DFT results

With r2SCAN + T-matrix and Boltzmann transport, we obtain for interstitial Co in diamond-cubic Ge (space group Fd-3m) (charge +1, 2 unpaired electrons, no free-carrier scattering, 1e20 defects/cm³, 300 K, relaxation-time approximation) (remark: this method missed its lab check on dopants that give free carriers; leaves out scattering by the defect's spin or reorientation) a phonon frequency (below which 50% of the heat is carried) of 1.3 THz and a phonon mean free path (below which 50% of the heat is carried) of 550 nm.
Calculations on a substitutional cerium impurity at the zinc site (Ce<sub>Zn</sub>) in ZnInGaO<sub>4</sub> (space group R3m, rhombohedral) (ordered model, q = +2, n<sub>def</sub> = 1×10²⁰ cm⁻³, T = 300 K, BTE-RTA without phonon-carrier scattering) with r2SCAN + T-matrix and Boltzmann transport (remark: this method missed its lab check on dopants that give free carriers; the defect's scattering is probably a little low; the real, disordered material conducts heat much less well) yield a phonon frequency (below which 50% of the heat is carried) of 1.5 THz and a phonon mean free path (below which 50% of the heat is carried) of 71 nm.
With HSE06 (partly with r2SCAN force constants) + T-matrix and Boltzmann transport, we obtain for C on Se's site in zinc-blende ZnSe (space group F-43m) (charge -2, no free-carrier scattering, 1e20 defects/cm³, 300 K, relaxation-time approximation) (remark: the same calculation in r2SCAN missed its lab check on dopants that give free carriers; the defect's scattering is probably a little low) a phonon frequency (below which 50% of the heat is carried) of 1.2 THz and a phonon mean free path (below which 50% of the heat is carried) of 150 nm.
With r2SCAN + T-matrix and Boltzmann transport, we obtain for a substitutional zinc impurity at the silicon site (Zn<sub>Si</sub>) in β-Si<sub>3</sub>N<sub>4</sub> (charge q = 0, 2S = 2, n<sub>def</sub> = 1×10²⁰ cm⁻³, T = 300 K, BTE-RTA) (remark: this method missed its lab check; leaves out scattering by the defect's spin or reorientation; may not be converged in the phonon mesh; this method makes the pure crystal's conductivity far too high; the force constants are rough; sensitive to a small gap between the defect's levels) a phonon frequency (below which 50% of the heat is carried) of 2.6 THz and a phonon mean free path (below which 50% of the heat is carried) of 520 nm.
Calculations on a substitutional boron impurity at the hafnium site (B<sub>Hf</sub>) in m-HfO<sub>2</sub> (q = +3, B relaxed off-site to a vacancy–interstitial-like geometry, no electron–phonon scattering, defect density 1e20 cm⁻³, T = 300 K, relaxation time approximation) with HSE06 (partly with r2SCAN force constants) + T-matrix and Boltzmann transport (remark: the same calculation in r2SCAN missed its lab check on dopants that give free carriers; the defect's scattering is probably a little low; the host's anharmonic force constants fit less well than usual) yield a phonon frequency (below which 50% of the heat is carried) of 2.0 THz and a phonon mean free path (below which 50% of the heat is carried) of 32 nm.
With HSE06 (partly with r2SCAN force constants) + T-matrix and Boltzmann transport, we obtain for a substitutional silicon impurity at the indium site (Si<sub>In</sub>) in InN (BTE-RTA, T = 300 K, q = +1, n<sub>def</sub> = 1e20 cm⁻³, carrier-phonon scattering not included) (remark: the same calculation in r2SCAN missed its lab check on dopants that give free carriers; the defect's scattering is probably a little low) a phonon frequency (below which 50% of the heat is carried) of 1.6 THz and a phonon mean free path (below which 50% of the heat is carried) of 490 nm.
With HSE06 (partly with r2SCAN force constants) + T-matrix and Boltzmann transport, we obtain for interstitial Ti in zinc-blende GaAs (space group F-43m) (charge +1, 3 unpaired electrons, no free-carrier scattering, 1e20 defects/cm³, 300 K, relaxation-time approximation) (remark: the same calculation in r2SCAN missed its lab check on dopants that give free carriers; the defect's scattering is probably a little low; leaves out scattering by the defect's spin or reorientation) a phonon frequency (below which 50% of the heat is carried) of 1.5 THz and a phonon mean free path (below which 50% of the heat is carried) of 320 nm.
With PBEsol (partly with r2SCAN force constants) + T-matrix and Boltzmann transport, we obtain for Ir on C's site in 4H-SiC (space group P63mc) (4H polytype, quasi-cubic (k) C site, charge -1, Ir relaxed off the site, no free-carrier scattering, 1e20 defects/cm³, 300 K, relaxation-time approximation) (remark: the same calculation in r2SCAN missed its lab check on dopants that give free carriers; the defect's scattering is probably a little low; from a small supercell, whose images affect the defect strongly) a phonon frequency (below which 50% of the heat is carried) of 5.0 THz and a phonon mean free path (below which 50% of the heat is carried) of 86 nm.
With PBEsol (partly with r2SCAN force constants) + T-matrix and Boltzmann transport, we obtain for a substitutional arsenic impurity at the oxygen site (As<sub>O</sub>) in rutile SnO<sub>2</sub> (space group P4<sub>2</sub>/mnm, tetragonal) (q = +3, As relaxed off-site to a vacancy–interstitial-like geometry, no electron–phonon scattering, defect density 1e20 cm⁻³, T = 300 K, relaxation time approximation) (remark: the same calculation in r2SCAN missed its lab check on dopants that give free carriers; the defect's scattering is probably a little low) a phonon frequency (below which 50% of the heat is carried) of 2.6 THz and a phonon mean free path (below which 50% of the heat is carried) of 24 nm.
With HSE06 (partly with r2SCAN force constants) + T-matrix and Boltzmann transport, we obtain for a substitutional carbon impurity at the nitrogen site (C<sub>N</sub>) in AlN (q = +5, C relaxed off-site to a vacancy–interstitial-like geometry, no electron–phonon scattering, defect density 1e20 cm⁻³, T = 300 K, relaxation time approximation) (remark: the same calculation in r2SCAN missed its lab check on dopants that give free carriers; the defect's scattering is probably a little low; the force constants are rough) a phonon frequency (below which 50% of the heat is carried) of 2.4 THz and a phonon mean free path (below which 50% of the heat is carried) of 650 nm.
Calculations on a substitutional magnesium impurity at the silicon site (Mg<sub>Si</sub>) in zinc-blende Ge<sub>0.5</sub>Si<sub>0.5</sub> (ordered model, charge state 0, 2 unpaired spins, defect density 1e20 cm^-3, relaxation time approximation at 300 K) with r2SCAN + T-matrix and Boltzmann transport (remark: this method missed its lab check; leaves out scattering by the defect's spin or reorientation; the change in the bonds probably reaches beyond the atoms calculated; rough, as its electronic state depends on the k-points; the real, disordered material conducts heat much less well; sensitive to a small gap between the defect's levels) yield a phonon frequency (below which 50% of the heat is carried) of 1.4 THz and a phonon mean free path (below which 50% of the heat is carried) of 830 nm.
Calculations on an arsenic interstitial (As<sub>i</sub>) in MgO (BTE-RTA, T = 300 K, q = -1, n<sub>def</sub> = 1e20 cm⁻³, carrier-phonon scattering not included) with PBEsol (partly with r2SCAN force constants) + T-matrix and Boltzmann transport (remark: the same calculation in r2SCAN missed its lab check on dopants that give free carriers; the defect's scattering is probably a little low) yield a phonon frequency (below which 50% of the heat is carried) of 6.3 THz and a phonon mean free path (below which 50% of the heat is carried) of 16 nm.
Calculations on Pb on In's site in zinc-blende InAs (space group F-43m) (charge +1, no free-carrier scattering, 1e20 defects/cm³, 300 K, relaxation-time approximation) with r2SCAN + T-matrix and Boltzmann transport (remark: this method missed its lab check on dopants that give free carriers; the defect's scattering is probably a little low; the host's gap nearly or wholly closes in this functional) yield a phonon frequency (below which 50% of the heat is carried) of 0.97 THz and a phonon mean free path (below which 50% of the heat is carried) of 350 nm.